DFT results

| Compound | System | Theory | Remark | Result |
|---|---|---|---|---|
| amorphous mixed oxide of indium, gallium and zinc in the atomic proportions 2:2:1 | O atom (bonded to 1 In and 2 Ga; 3.17 Å from the defect) at interstitial H (charge -1; as a hydroxyl; nearest metals Ga at 2.5 Å, In at 2.7 Å, Ga at 3.2 Å, In at 3.2 Å and Ga at 3.5 Å) | HSE06 on r2SCAN geometries | such values missed their lab check; a learned potential made the glass; it may ionize in a larger cell; metals trap two of the electrons, and in HSE06 such forms are almost never as stable as charge +1; includes a lasting rearrangement of the glass | quadrupole coupling C_Q of ¹⁷O 5.79 MHz |
| gas-phase silyl group transfer between ScCl$_3$ and SiH$_2$Cl$_2$ producing Sc(SiHCl$_2$)Cl$_2$ and HCl | - | collision-limit rate theory on ωB97M-V//ωB97X-D3(BJ) | not checked against measurements; no saddle was found, and the real rate may be far lower; a second search found a slower path, over a saddle | log10 of an upper bound on the reaction probability per collision (100 °C, high-pressure limit) -21.4; log10 of an upper bound on the reaction probability per collision (200 °C, high-pressure limit) -17.0; log10 of an upper bound on the reaction probability per collision (300 °C, high-pressure limit) -14.1; log10 of an upper bound on the reaction probability per collision (400 °C, high-pressure limit) -12.0 |
| the reaction CCCHCCHO* + O* → CCCHCCO* + OH* on Cu(111) | - | rev-vdW-DF2 | - | C-H distance in the transition state (breaking bond) 1.34 Å; H-O distance in the transition state (forming bond) 1.28 Å; magnitude of the transition state's imaginary frequency (rigid slab) 1344 cm-1; net Bader charge on the adsorbate in the transition state -1.68 e; zero-point correction to the forward barrier -0.18 eV |
| gaseous [(CuH)2]⁻ | doublet, anion of: copper monohydride dimer | ωB97X-D3(BJ) | - | zero-point energy 0.333 eV |
| aqueous conversion of [PbCl3]⁻ (trigonal pyramidal, singlet) to [PbCl3(H2O)]⁻ (seesaw, singlet) | mass-balanced with liquid-phase water | ωB97M-V/SMD//B3LYP-D4 with no outer waters | not checked against measurements | standard Gibbs energy change at 25 °C 24.8 kJ/mol |
| neon–cesium neutral-atom pair in isolation | lowest electronic state found, relative to the separated-atom limit | scalar-relativistic LDA | not checked against measurements | interaction energy (1.2 Å apart) 40.83 eV; interaction energy (1.3 Å apart) 28.40 eV; interaction energy (1.4 Å apart) 20.12 eV; interaction energy (1.5 Å apart) 14.35 eV; interaction energy (1.6 Å apart) 10.19 eV; interaction energy (1.8 Å apart) 4.990 eV |
| β-Si$_3$N$_4$(0001) surface with 6.0 NH$_2$ and 6.0 NH groups per nm² | O atom (bonded to N and Si of the surface) of reacted atomic O (turned into H2NO (with NH2 from the slab, on Si)), surface coverage 0.67 nm⁻² | PBEsol ΔSCF on r2SCAN+rVV10 geometries | its lab check passed, but had no case like this; other products may be lower | core-level O 1s binding energy (from the vacuum level of the adsorbate-free surface, calibrated to one measured line) 536.45 eV |
| (101) face of alpha-cristobalite SiO$_2$ carrying 4.9 hydroxyls per square nanometre as single silanols | C atom (in C6H19HfN4; bonded to 3 H and C; one of 2 alike) of the adsorbed product of the step O-Hf(NEtMe)3* + N2H4 → O-Hf(NEtMe)2(NHNH2)* + HNEtMe (earlier: Hf(NEtMe)4 binds at O-H and loses NEtMe as HNEtMe), surface coverage 0.61 nm⁻² | r2SCAN ΔSCF on r2SCAN+rVV10 geometries | not checked against measurements; the product may have lower forms | core-level C 1s binding-energy shift (relative to C bonded to 3 H and C in gaseous Hf(NEtMe)4) -0.17 eV; initial-state part of the C 1s shift (relative to C bonded to 3 H and C in gaseous Hf(NEtMe)4) 0.43 eV; final-state (screening) part of the C 1s shift (relative to C bonded to 3 H and C in gaseous Hf(NEtMe)4) -0.60 eV |